formula & space group & functional & result \\
\hline
ordered Ga$_{0.5}$Al$_{0.5}$As & P3m1 & GGA-PBEsol & a 4.001 angstrom; lattice parameter c 6.585 angstrom; ρ 4.485 g/cm³; mean nearest-neighbour (NN) spacing 2.454 angstrom \\
ordered In$_{0.5}$Ga$_{0.5}$P & P3m1 & r2SCAN+rVV10 & directionally averaged hole effective mass (harmonic mean) 0.248 m_e \\